Simulation summary

| formula | space group | functional | remark | ΔHf [eV per atom] | measured |
|---|---|---|---|---|---|
| Zn₂MnFe₃O₈ | C2/m | PBE+U | - | -1.8 | - |
| Rb₃TiF₇ | P4/mbm | DFT (PBE) | - | -3.2 | - |
| Pd₂Co₇Sn₃ | P3m1 | rSCAN | doubtful: it includes the strain energy of another functional's geometry | 0.0 | - |
| In₃B₃N₅P | P6̄m2 | DFT-LDA | doubtful: it includes the strain energy of another functional's geometry | 0.7 | - |
| Hf₂ZrMoN₄ | P4mm | DFT (PBEsol) | doubtful: it includes the strain energy of another functional's geometry | -1.5 | - |
| GeSc2Se2Te2 | I-4m2 | r2SCAN meta-GGA | - | -1.1 | - |
| Fe₃Co₂Pd₂ | R3m | DFT (PBEsol) | doubtful: it includes the strain energy of another functional's geometry | 0.1 | - |
| Ga₂TeS | P4/mmm | DFT (PBE) | - | -0.3 | - |
| CuAuSb | P4/nmm | DFT-LDA | - | 0.2 | - |
| GaAlSe₃ | Pmn2₁ | DFT (PBEsol) | - | -0.6 | - |
| C2Ge5Si5 | Pm | DFT (PBE) | doubtful: it includes the strain energy of another functional's geometry | 0.4 | - |
| CaHg₂SnO₅ | P3m1 | revPBE+D3(BJ) | doubtful: it includes the strain energy of another functional's geometry | -1.0 | - |
| CoCuAl | F4̄3m | DFT-LDA | doubtful: it includes the strain energy of another functional's geometry | 0.2 | - |
| InB₇N₈ | Imm2 | PET-OMAD-S (machine-learned potential) | doubtful: it includes the strain energy of another functional's geometry | -0.6 | - |
| Lu₃ZrN₄ | Pm3̄m | PET-OMAD-S (machine-learned potential) | - | -1.7 | - |
| Ga₃AlB₂N₆ | P6̄m2 | DFT-LDA | doubtful: it includes the strain energy of another functional's geometry | 0.0 | - |
| ScGaN₂ | P4/mmm | PET-OMat-S (machine-learned potential) | - | -0.9 | - |
| RuCoNi₂Si₈ | Cm | AM05 | doubtful: it includes the strain energy of another functional's geometry | -0.5 | - |
| Al₄Te₂SeS | P3m1 | SevenNet-0+D3(BJ) (machine-learned potential) | - | -0.5 | - |
| Zr₂N₂ClBr | Pmm2 | PBE+D3(BJ) | - | -1.8 | - |
| TiMo₃N₄ | C2/m | DFT (PBE) | doubtful: it includes the strain energy of another functional's geometry | -0.7 | - |
| Ba₂ZrTiO₆ | P4/mmm | LAK | doubtful: it includes the strain energy of another functional's geometry | -3.5 | - |
| CdMnSe₂ | R3m | BLYP | not the ground state; doubtful: it includes the strain energy of another functional's geometry | -0.6 | - |
| GeSiCSn | R3m | r2SCAN+rVV10 | doubtful: it includes the strain energy of another functional's geometry | 0.2 | - |
| In4GaAlSb6 | Pm | DFT (PBE) | - | -0.1 | - |
| wurtzite copper(I) chloride | P6₃mc | PBE+D3(BJ) | - | -0.4 | CuCl (F-43m): formation enthalpy -137 kJ/mol (298 K) |
| Ga₃NSe₃ | P6̄2m | PBE+D3(BJ) | - | -0.2 | - |
| MoAg | Cmmm | PW91 | - | 0.5 | - |
| V₂CoNiSi₈ | R3m | DFT (PBE) | - | -0.3 | - |
| TaReSe₄ | P6̄m2 | PBE+D3(BJ) | - | -0.5 | - |
| Sn₃SiSe₈ | C2/m | DFT (PBE) | doubtful: it includes the strain energy of another functional's geometry | -0.1 | - |
| MgAl | R-3m | SCAN | - | 0.0 | - |